DFT results

crystal  system  theory  remark  result
amorphous Ga2O3 (a-Ga2O3)  O atom (bonded to 3 Ga; 2.61 Å from the defect) at an O vacancy holding two H (charge +2; as one H on metal and a hydroxyl; the missing O was bonded to 3 Ga; nearest metals Ga at 1.8 Å, Ga at 1.8 Å, Ga at 2.6 Å, Ga at 3.1 Å and Ga at 3.5 Å)  LAK on r2SCAN geometries  such values missed their lab check; a learned potential made the glass  electric quadrupole coupling constant C_Q of the O-17 nucleus 6.27 MHz
pristine Mo(110)  H2 adsorbed on a full inhibitor layer of chlorotrimethylsilane (bound by SiMe3Cl → SiC3H9* + Cl*; 2.0 per nm²), in-plane cell area 1.54 nm²  transition-state theory on r2SCAN+rVV10  this method missed its lab check on layers' densities and losses  log10 of the first-order rate constant for molecular desorption in s⁻¹ at 450 °C 13.2
InGaZnO4 quenched into the amorphous state at 270 K ps⁻¹  In atom (bonded to 5 O and 1 H; to 5 O without the defect; 1.84 Å from the defect) at interstitial H (charge -1; as H on metal; nearest metals Zn at 1.7 Å, In at 1.8 Å, Ga at 3.0 Å, Zn at 3.0 Å and Ga at 3.5 Å)  LAK on r2SCAN geometries  such values missed their lab check, which had only other elements; a learned potential made the glass; usually not the lowest form at this charge  nuclear quadrupole interaction constant C_Q(¹¹⁵In) -316 MHz
the reaction SiH2F2* → SiH2F* + F* on Ir(211)  -  harmonic transition-state theory on r2SCAN+rVV10//rev-vdW-DF2  the same calculation in rev-vdW-DF2 missed its lab check on barriers; it probably has a faster way to split  log10 of the forward rate constant in s⁻¹ at 200 °C 6.1; log10 of the forward rate constant in s⁻¹ at 300 °C 7.0; log10 of the forward rate constant in s⁻¹ at 400 °C 7.7; log10 of the reactive sticking coefficient at 300 °C -4.4
wurtzite-type Al0.75Sc0.25N with indium substituted on 12.5% of the cation sites  zero stress, one Al30Sc12In6N48 special quasirandom structure (SQS)  LDA  the same calculation in r2SCAN+rVV10 missed its lab check  electronic dielectric constant in the basal plane 5.42; ε∞,∥ 5.70
pristine W(110)  inhibitor layer of phenylphosphonic acid (bound by PhPO3H2 → PC6H6O3* + ½ H2), in-plane cell area 1.48 nm²  rev-vdW-DF2//r2SCAN+rVV10  r2SCAN+rVV10 missed its lab check on layers' densities and losses  number of molecules per unit area at saturation (until sites run out or further molecules gain over 2.0 eV less than the first) 2.0 molecules per nm²
amorphous multicomponent oxide with In, Ga and Zn cations in a mole ratio of 2:1:2  O atom (bonded to 2 Ga and 1 Zn; 3.90 Å from the defect) at an O vacancy holding one H (charge +1; as H on metal; the missing O was bonded to 2 In and 2 Zn; nearest metals In at 2.1 Å, In at 2.3 Å, Zn at 2.5 Å, Zn at 3.1 Å and In at 3.7 Å)  LAK on r2SCAN geometries  such values missed their lab check; a learned potential made the glass  electric quadrupole coupling constant C_Q of the O-17 nucleus -4.58 MHz
Si(110) with an overlayer of SiO2  Si atom (bonded to 4 O at 1.60 to 1.62 Å; 3.9 Å into the amorphous SiO2 from the interface) in a stack  r2SCAN ΔSCF on HSE06 geometries  atoms' shifts narrowly missed their lab check; one small model of the interface; the frozen core made Si's shifts 12% too large in test molecules; includes this model's interface dipole  ΔEB(Si 2p) referenced to the average line position inside the silicon 3.85 eV